Calculated properties

Formula  Symmetry  Functional  Mean distance from the In site to its 12 nearest neighbours [Å]
TiWIn6  C2/m, no. 12  DFT-PBE  3.106
Ag5CuIn2  Pm  DFT-PBEsol  2.896
Pt2NiIn  C2/m  DFT (LDA)  2.771
Ni4AgCuIn2  Pm, no. 6  DFT-PBEsol  2.694
PdIn2Cu3Sn2  Pm  DFT-PBE  3.167